Formula & Space group & Case & Theory & Remark & Result \\
\hline
perovskite MgCoH₃ & - & double counting: following, kelvin: 1200 & PBEsol+DMFT at 1200 K, paramagnetic & - & DMFT bandgap Eg in the PM phase 0.0 eV; m*/m_DFT from DMFT 1.4; DMFT Sommerfeld coefficient per mole of formula units 3.0 mJ/(mol K²); largest persistent on-site moment along one axis in the paramagnetic DMFT solution 0.3 μ_B; maximum DMFT instantaneous local moment √⟨m_z²⟩ 1.21 μ_B \\
Ba₃Cr₂O₈ & R3̄m, rhombohedral & - & DFT (r2SCAN) & the magnetic order is undecided & largest site-resolved magnetic moment 0.74 μ_B; μ0M 0.11 T; abs((N_↑ − N_↓)/(N_↑ + N_↓)) at EF 100 %; min(E_non-FM) − EFM 0.0 meV per magnetic atom \\